r2SCAN+rVV10 run on LaSn2S4 (Cmcm) finished: states at the Fermi level per eV per atom of its element (La 5d) = 0.22, states at the Fermi level per eV per atom of its element (La 4f) = 0.098, states at the Fermi level per eV per atom of its element (Sn 5s) = 0.47, states at the Fermi level per eV per atom of its element (Sn 5p) = 0.097, states at the Fermi level per eV per atom of its element (S 3p) = 0.34